Simulation summary

monoclinic Mo<sub>4</sub>S<sub>2</sub>Te<sub>3</sub>Se<sub>3</sub> [Pm, no. 6] | DD-r²SCANH | calculated band gap 1.0 eV
monoclinic Ca<sub>2</sub>Cu<sub>2</sub>Sn(0 1 0) slab [C2/c, no. 15], 5.6 Å thin film | DFT-HSE06 | calculated band gap 0.0 eV
triclinic Cs<sub>2</sub>Rb<sub>2</sub>AgAu<sub>3</sub>S<sub>2</sub>Se<sub>2</sub> [P1, no. 1] | DFT-HSE06 (remark: doubtful: the cells may differ in a second way, such as a distortion that only some of them made, so their differences needn't come from the stated change) | calculated band gap 2.5 eV
orthorhombic Ca<sub>2</sub>SnSe<sub>4</sub>(0 1 0) slab [Pbam, no. 55], 5.8 Å thin film | HSEsol | calculated band gap 1.7 eV
orthorhombic SnSi<sub>2</sub>Ge<sub>3</sub> [C222<sub>1</sub>, no. 20] | DFT-HSE06 | calculated band gap 1.0 eV
Nb [Fd-3m], (111) surface, 15.4 Å film | vdW-DF2 | calculated band gap 0.0 eV; vs expt.: bulk Nb (Im-3m): band gap = 0 eV (a metal, no gap)
monoclinic Cd<sub>2</sub>ZnTe<sub>3</sub> [Cc, no. 9] | DFT-HSE06 | calculated band gap 1.7 eV
cubic RhCoZnSn(1 1 0) slab [F-43m, no. 216], 4.3 Å thin film | PBEsol+DMFT | calculated band gap 0.0 eV
tetragonal Ca<sub>4</sub>Mg(1 1 0) slab [P-42<sub>1</sub>c, no. 114], 19.9 Å thin film | DFT-HSE06 | calculated band gap 0.0 eV
hexagonal LaIrZn(11-20) slab [P-6m2, no. 187], 8.6 Å thin film | DFT-HSE06 | calculated band gap 0.0 eV
CoNiCu6Al4 [C2/m] | EV93 | calculated band gap 0.0 eV
orthorhombic MgMnZn<sub>6</sub>(0 1 0) slab [Amm2, no. 38], 8.3 Å thin film | AM05 | calculated band gap 0.0 eV